First-principles data

Task: estimate the ωB97X-D3(BJ) result for gaseous TaCl4(NEtMe)⁻ (doublet, anion of: tetrachloro(ethylmethylamido)tantalum).
Answer: zero-point energy 3.148 eV

Q: What does ωB97X-D3(BJ) give for gaseous RuMeF2 (name: difluoro(methyl)ruthenium)?
A: The zero-point energy is 1.089 eV, the lowest harmonic vibrational frequency is 64 cm^-1 and the highest harmonic frequency ω_max is 3176 cm^-1.

Task: estimate the ωB97X-D3(BJ) result for gaseous SiCl(NCO) (name: chloro(isocyanato)silicon).
Answer: zero-point energy 0.416 eV, lowest harmonic vibrational frequency 64 cm^-1 and highest harmonic frequency ω_max 2359 cm^-1

Q: What does ωB97X-D3(BJ) give for gaseous Mo(C2H4)(CO)5 (name: pentacarbonyl(ethylene)molybdenum)?
A: The zero-point energy is 2.623 eV.

Task: estimate the ωB97X-D3(BJ) result for gaseous TiCl3(OtBu)⁺ (doublet, cation of: (tert-butoxo)trichlorotitanium) (remark: the ion is at best metastable).
Answer: zero-point energy 3.486 eV

Q: What does ωB97X-D3(BJ) give for gaseous MgH (name: magnesium monohydride)?
A: The zero-point energy is 0.094 eV and the harm. freq. is 1514 cm^-1.

Q: What does ωB97X-D3(BJ) give for gaseous NHF2⁻ (doublet, in loosely held pieces, anion of: difluoroamine)?
A: The zero-point energy is 0.380 eV.

Q: What does ωB97X-D3(BJ) give for gaseous InF(OH)2⁺ (doublet, cation of: fluorodihydroxoindium)?
A: The zero-point energy is 0.703 eV, the lowest harmonic vibrational frequency is 75 cm^-1 and the highest harmonic frequency ω_max is 3831 cm^-1.

Q: What does ωB97X-D3(BJ) give for gaseous Ni(CO)2(CNMe) (name: dicarbonyl(methyl isocyanide)nickel)?
A: The zero-point energy is 1.725 eV.

Q: What does ωB97X-D3(BJ) give for gaseous CuCp(CO)⁺ (doublet, cation of: carbonyl(cyclopentadienyl)copper)?
A: The zero-point energy is 2.409 eV.

Q: What does ωB97X-D3(BJ) give for gaseous SiCl2BrI⁻ (doublet, anion of: bromodichloroiodosilane)?
A: The zero-point energy is 0.127 eV, the lowest harmonic vibrational frequency is 63 cm^-1 and the highest harmonic frequency ω_max is 501 cm^-1.

Task: estimate the ωB97X-D3(BJ) result for gaseous CClBr2⁺ (singlet, cation of: dibromochloromethyl radical).
Answer: zero-point energy 0.206 eV

Q: What does ωB97X-D3(BJ) give for gaseous SiHEt3 (name: triethylsilane)?
A: The zero-point energy is 5.636 eV.

Task: estimate the ωB97X-D3(BJ) result for gaseous Pt(O2CH)⁻ (singlet, rearranged, anion of: (formato)platinum).
Answer: zero-point energy 0.619 eV, lowest harmonic vibrational frequency 128 cm^-1 and highest harmonic frequency ω_max 2966 cm^-1

Q: What does ωB97X-D3(BJ) give for gaseous Pt(PF3)3 (name: tris(trifluorophosphine)platinum)?
A: The zero-point energy is 0.868 eV.

Q: What does ωB97X-D3(BJ) give for gaseous Ta(OEt) (name: ethoxotantalum)?
A: The zero-point energy is 1.915 eV.

Task: estimate the ωB97X-D3(BJ) result for gaseous HfF2(NH2) (name: amidodifluorohafnium).
Answer: zero-point energy 0.765 eV, lowest harmonic vibrational frequency 57 cm^-1 and highest harmonic frequency ω_max 3653 cm^-1

Q: What does ωB97X-D3(BJ) give for gaseous Ta(OMe)4⁻ (singlet, anion of: tetramethoxotantalum)?
A: The zero-point energy is 4.503 eV.

Q: What does ωB97X-D3(BJ) give for gaseous NbOF⁻ (quartet, anion of: fluorooxoniobium) (remark: a ground state's spin is unsure)?
A: The zero-point energy is 0.100 eV.

Task: estimate the ωB97X-D3(BJ) result for gaseous Ni(OMe)⁻ (triplet, anion of: methoxonickel) (remark: a ground state's spin is unsure).
Answer: zero-point energy 1.070 eV and highest harmonic frequency ω_max 2919 cm^-1

Q: What does ωB97X-D3(BJ) give for gaseous Si(vinyl)⁻ (triplet, anion of: vinylsilicon)?
A: The zero-point energy is 1.096 eV, the lowest harmonic vibrational frequency is 287 cm^-1 and the highest harmonic frequency ω_max is 3166 cm^-1.

Task: estimate the ωB97X-D3(BJ) result for gaseous IrClBr2⁻ (doublet, anion of: dibromochloroiridium) (remark: a ground state's spin is unsure).
Answer: zero-point energy 0.068 eV

Q: What does ωB97X-D3(BJ) give for gaseous GeCl(NH2) (name: amidochlorogermanium)?
A: The zero-point energy is 0.737 eV, the lowest harmonic vibrational frequency is 221 cm^-1 and the highest harmonic frequency ω_max is 3704 cm^-1.

Q: What does ωB97X-D3(BJ) give for gaseous SnF2I⁺ (singlet, cation of: difluoroiodotin)?
A: The zero-point energy is 0.129 eV.